Simulation summary

According to PBEsol on r²SCAN+rVV10 geometries, an unsupported (101) nanosheet comprising 5 cationic layers of t-HfO2 (P42/nmc) (HF adsorbed on both surfaces at 4 per 45 Å² each, indexed to lattice parameters 3.6, 3.6 and 5.2 Å) (remark: not checked against measurements; it may have no barrier to the lower form; sensitive to the arrangement of H; only metastable) has a magnitude of the vacuum-level offset between the two faces of 0.05 eV.